Simulation summary

Al2O3 on SiO2/Si(001), O atom (bonded to 1 Si at 1.64 Å and 2 Al at 1.87 to 1.92 Å; 0.5 Å into the amorphous SiO2 from the SiO2/Al2O3 interface nearest the channel's lower face) in a stack by r2SCAN ΔSCF on HSE06 geometries (remark: atoms' shifts narrowly missed their lab check; one small model of the interface) -> O 1s core-level shift relative to the mean binding energy inside the amorphous SiO2 on the channel's top face 0.18 eV